Computed values

NiAl in Pm-3m, free-standing 1.07 nm thick (111) film, 13 atomic layers, both faces Al-terminated, with 7.1 O atoms/nm² adsorbed in an ordered layer on the top face, 300 K, current along [10-1] / PBEsol on rescaled r2SCAN geometries (remark: not checked against measurements) / ballistic conductance per width G/W at -0.2 eV relative to the Fermi level 8.00 G₀/nm / ballistic conductance per width G/W at -0.1 eV relative to the Fermi level 8.59 G₀/nm / ballistic conductance per width G/W at +0.1 eV relative to the Fermi level 7.24 G₀/nm / ballistic conductance per width G/W at +0.2 eV relative to the Fermi level 7.78 G₀/nm
reaction SiClI* → SiCl* + I* on Si-terminated ZrSi2(021) (axes c < a < b) / harmonic transition-state theory on r2SCAN+rVV10//rev-vdW-DF2 (remark: the same calculation in rev-vdW-DF2 missed its lab check on barriers) / log10 k<sub>f</sub>(200 °C) in s⁻¹ 10.3 / log10 k<sub>f</sub>(300 °C) in s⁻¹ 10.7 / log10 k<sub>f</sub>(400 °C) in s⁻¹ 11.0 / common logarithm of the rate constant of the back reaction in s⁻¹ per site, at 300 °C and unit coverages 1.1
uncovered (111) face of CoSi<sub>2</sub> with a terminal silicon–cobalt–silicon trilayer, N atom (bonded to 2 H and N, and to Si of the surface) of intact adsorbed N2H4, surface coverage 0.91 nm⁻² / PBEsol ΔSCF on r2SCAN+rVV10 geometries (remark: not checked against measurements) / N 1s core-level shift relative to N bonded to 2 H and one N in gas-phase N<sub>2</sub>H<sub>4</sub> after adding the work function of the adsorbate-free surface 0.64 eV
freestanding (011)-oriented HfO<sub>2</sub> thin film 8 cation layers thick, cut from the ferroelectric orthorhombic Pca2_1 phase, polar axis: c, biaxial strain: -3%, adsorbates: none / r2SCAN+rVV10 (remark: not checked against measurements; it may have no barrier to the lower form; only metastable; the k-mesh can miss a band edge) / electron affinity of the P+ face measured from the bulk E<sub>C</sub> 1.65 eV / χ (bulk CBM, P⁻ surface) 3.18 eV
Cu<sub>2</sub>O(100) with a bridging OH density of 5.6 nm⁻², as a model of the native oxide on Cu, reaction O-H* + Ru(tmm)(CO)3 → O-Ru(CO)3(tmm·H)* (Ru(tmm)(CO)3 = tricarbonyl(trimethylenemethane)ruthenium) at a full inhibitor layer of butanethiol (bound by BuSH + OH* → C4H9S* + H2O; 5.6 per nm²), less one molecule per cell,, 1.43 nm² periodic slab model / rev-vdW-DF2//r2SCAN+rVV10 (remark: not checked against measurements; from a constrained structure, not a true saddle) / apparent barrier (transition state vs. separated reactants) 4.24 eV / ΔE‡ (from the adsorbed state) 4.72 eV / inhibitor-induced shift in transition-state energy (inhibited minus uninhibited surface, each at its best site) 3.85 eV
reaction AlH2(hfac)* → AlH(hfac)* + H* on Rh(111), hfac: hexafluoroacetylacetonate / r2SCAN+rVV10//rev-vdW-DF2 (remark: the same calculation in rev-vdW-DF2 missed its lab check; the barrier may be too low, as DFT didn't follow the whole path; the slab's lower magnetic state isn't used) / E<sub>a</sub> from the adsorbed reactant 0.01 eV / E<sub>TS</sub> relative to the gas-phase reactant -3.93 eV
vdW trilayer of MoS<sub>2</sub> (AbA, bottom), MoS<sub>2</sub> (BaB, middle) and WS<sub>2</sub> (AcA, top), stacking listed bottom to top, anions in uppercase, layers strained to a common in-plane lattice constant / rev-vdW-DF2 with spin-orbit coupling (remark: not checked against measurements) / layer 2 contribution to the CBM (layers counted from the bottom) 58 % / layer 3 contribution to the CBM (layers counted from the bottom) 9 %
silylation channel of the gas-phase Ga(C<sub>2</sub>H<sub>5</sub>)<sub>3</sub> + SiH<sub>4</sub> reaction leading to Ga(C<sub>2</sub>H<sub>5</sub>)<sub>2</sub>(SiH<sub>3</sub>) + C<sub>2</sub>H<sub>6</sub> / transition-state theory with Eckart tunneling on ωB97M-V//ωB97X-D3(BJ) (remark: not checked against measurements) / log10 of the fraction of collisions leading to reaction at 100 °C (high-pressure limit) -22.7 / log10 of the fraction of collisions leading to reaction at 200 °C (high-pressure limit) -18.9 / log10 of the fraction of collisions leading to reaction at 300 °C (high-pressure limit) -16.2 / log10 of the fraction of collisions leading to reaction at 400 °C (high-pressure limit) -14.4